[TPSS] hafnium tantalum vanadium silicide (HfTaV2Si4) (space group Pmmm): density of states within about 0.2 eV of the Fermi energy = 0.602 states/eV per atom
[PBE] D022 zirconium trialuminide, lattice parameters set to ZrGa3 values: density of states within about 0.2 eV of the Fermi energy = 0.318 states/eV per atom
[r2SCAN] FeCo3PtNi3 (space group P4mm): density of states within about 0.2 eV of the Fermi energy = 0.810 states/eV per atom, spin polarisation of the electronic states near the Fermi level = -67.67 %, maximum local spin moment = 3.226 μB
[PBEsol] CuNbP2 (space group R-3m): density of states within about 0.2 eV of the Fermi energy = 0.379 states/eV per atom, Fermi velocity averaged over the Fermi surface = 4.581 10⁵ m/s
[rSCAN] intermetallic TiTaCoAl3 (space group Amm2): density of states within about 0.2 eV of the Fermi energy = 0.402 states/eV per atom
[LDA] WC-type molybdenum phosphide, at 10 gigapascals: density of states within about 0.2 eV of the Fermi energy = 0.347 states/eV per atom, Fermi velocity averaged over the Fermi surface = 6.817 10⁵ m/s
[LAK] CuAl2-type In2Ag (remark: doubtful: the k-mesh, or the interpolation on it, may be too coarse): density of states within about 0.2 eV of the Fermi energy = 0.374 states/eV per atom
[LDA] lithium indium nitride (Li2InN) (space group Cmcm) (remark: doubtful: it relaxed to a cell whose proportions differ from the given one's by over 8%): density of states within about 0.2 eV of the Fermi energy = 0.190 states/eV per atom
[LDA] TaAsCl (space group R3m): density of states within about 0.2 eV of the Fermi energy = 0.547 states/eV per atom, Fermi velocity averaged over the Fermi surface = 3.592 10⁵ m/s
[LDA] 1T-platinum diselenide (space group P-3m1), (0001)-plane biaxial strain: +1%: density of states within about 0.2 eV of the Fermi energy = 0.264 states/eV per atom
[r2SCAN] hafnium zirconium niobium nitride (HfZrNbN3) (space group I4mm): density of states within about 0.2 eV of the Fermi energy = 0.335 states/eV per atom
[WC] Co2PtNiSi4 (space group Pm), -1% biaxial strain in the (001) plane: density of states within about 0.2 eV of the Fermi energy = 0.256 states/eV per atom